Crystal, System, Method, Remark, Thermochemical threshold energy at 0 K [eV]
gas-phase dissociative ionization e⁻ + TaCl5(py) → TaCl4(py) + Cl⁺ + 2 e⁻, py: pyridine, B2GP-PLYP-D3(BJ)//ωB97X-D3(BJ), not checked against measurements, 16.74
dissociative electron capture by gaseous RhH(OAc)2 to give Rh(OAc)2 + H⁻, -, r2SCAN-D4//ωB97X-D3(BJ), not checked against measurements, 2.01
the gas-phase dissociative electron attachment e⁻ + Sb(OMe)3 → Sb(OMe)2⁻ + OCH3, -, ωB97M-V//ωB97X-D3(BJ), not checked against measurements, 1.98
gas-phase dissociative electron attachment e⁻ + 4-NCC6H4NH2 → C7H5N2 (SMILES N#Cc1ccc([NH])cc1) + H⁻, parent molecule: 4-aminobenzonitrile, r2SCAN-D4//ωB97X-D3(BJ), not checked against measurements, 3.13
the gas-phase dissociative electron attachment e⁻ + GeCl4(NHMe2) → GeCl3(NHMe2) + Cl⁻, -, PBE0-D3(BJ)//ωB97X-D3(BJ), not checked against measurements, -0.32
electron-impact fragmentation of MoO2I gas into the cation MoO2⁺ and the atomic anion I⁻, -, r2SCAN-D4//ωB97X-D3(BJ), not checked against measurements, 8.91
the gas-phase dissociative electron attachment e⁻ + SiCl2(PH3) → SiCl(PH3)⁻ + Cl, -, B2GP-PLYP-D3(BJ)//ωB97X-D3(BJ), not checked against measurements; a ground state's spin is unsure, 3.33
gas-phase dissociative electron attachment e⁻ + TiCl3(NEt2) → TiCl2(NEt2)⁻ + Cl, -, B2GP-PLYP-D3(BJ)//ωB97X-D3(BJ), not checked against measurements, 3.26
the gas-phase ion-pair formation e⁻ + SiH2F(NsBu2) → SiH2(NsBu2)⁺ + F⁻ + e⁻, -, r2SCAN-D4//ωB97X-D3(BJ), not checked against measurements, 9.24
dissociative electron capture by gaseous CCl2 to give CCl + Cl⁻, -, r2SCAN-D4//ωB97X-D3(BJ), not checked against measurements, -0.22
dissociative electron capture by gaseous SO2F to give SOF + O⁻, -, B2GP-PLYP-D3(BJ)//ωB97X-D3(BJ), not checked against measurements, 2.18
the gas-phase dissociative ionization e⁻ + CClBrI → CClBr⁺ + I + 2 e⁻, -, ωB97M-V//ωB97X-D3(BJ), not checked against measurements, 10.55
gas-phase dissociative electron attachment e⁻ + PMe2(OSiMe3) → PMe(OSiMe3) + CH3⁻, -, ωB97M-V//ωB97X-D3(BJ), not checked against measurements, 3.05
gas-phase dissociative ionization e⁻ + RuMeF → RuMe + F⁺ + 2 e⁻, -, CCSD(T)//ωB97X-D3(BJ), not checked against measurements, 22.01
gas-phase dissociative ionization e⁻ + Sb(SiMe3)2 → Sb(SiMe3) + SiMe3⁺ + 2 e⁻, -, r2SCAN-D4//ωB97X-D3(BJ), not checked against measurements, 8.67
RuO⁺ + I + 2e⁻ channel in electron ionization of gaseous RuOI, -, ωB97M-V//ωB97X-D3(BJ), "not checked against measurements; includes a large, rough spin-orbit shift; a ground state's spin is unsure", 10.79